formula, space group, case, functional, distance between Cd and its nearest neighbor C in the +1 charge state [Å], off-centre displacement of the Cd atom at charge +1 [Å], distance between Cd and its nearest neighbor C in the 0 charge state [Å], off-centre displacement of the Cd atom at charge 0 [Å], distance between Cd and its nearest neighbor C in the -1 charge state [Å], off-centre displacement of the Cd atom at charge -1 [Å]
4H-SiC, P63mc, "Cd on Si's site, on the 2b site with 4 C neighbours at a mean 1.89 Å", HSE, 2.17, 0.01, 2.10, 0.04, 2.13, 0.04